Calculated properties

Q: What does DFT-PBEsol give for tetragonal Pd12NbZrSb2 (I4/mmm) (+0.8% [100] uniaxial strain)?
A: The density of states within about 0.4 eV of the Fermi level is 0.492 states/eV per atom, the energy relative to the unstrained cell is 0.397 meV/atom and the uniaxial stress, positive in tension is 1.062 GPa.